First-principles data

1. TiMoRu2P2 (P21/m), (100) surface: PET-MAD, on structures that it relaxed and DFT didn't (remark: on (100), nearest to Ru and Ti) MLIP energy of adjacent coadsorbed N2 fragments (MLIP-relaxed structures) -1.51 eV
2. BaCa(CO3)2 (P21/m): r2SCAN meta-GGA high-frequency dielectric constant ε∞ (r2SCAN) 2.73
3. 2.5 µm of AlGa3P4, doped to 8e15 cm⁻³: diode avalanche simulation with ionisation coefficients from HSE06-matched PBE bands and PBE phonons V_(BR) 112 V
4. YBiCl6 (R-3): r²SCAN+rVV10 magnetic moment per atom 0.00 Bohr magnetons per atom
5. chalcostibite-type CuSbSe2: r2SCAN meta-GGA ρ_calc 5.84 g/cm^3, energy above the convex hull of competing phases 85 meV atom⁻¹, energy of cohesion 3.04 eV atom⁻¹
6. KCuTe (No. 194): HSE06 hybrid DFT calculated energy band gap 1.74 eV
7. TaW2B4 (No. 71): r2SCAN meta-GGA magnetic moment per atom 0.00 Bohr magnetons per atom
8. ThCu2Si2 (103) (No. 139): r²SCAN+rVV10 surface formation energy 1.53 J/m2